{"compound": "ordered Cd0.75Zn0.25S0.5Te0.5", "space_group": "R3m", "method": "WC", "remark": "doubtful: the gap is so narrow that the bands may be crossed or inverted", "calculated direct gap Eg,dir [eV]": 0.091}
{"compound": "InAl5P2As4", "space_group": "P3m1", "system": "at 2 GPa", "method": "DD-RSH-CAM", "calculated direct gap Eg,dir [eV]": 1.996}
{"compound": "C6H4Br2O2Se", "space_group": "Pc", "system": "at 1 GPa", "method": "rVV10", "calculated direct gap Eg,dir [eV]": 2.509}
{"compound": "C11H12FAtN4O3", "space_group": "P1", "method": "r2SCAN+rVV10", "calculated direct gap Eg,dir [eV]": 3.281}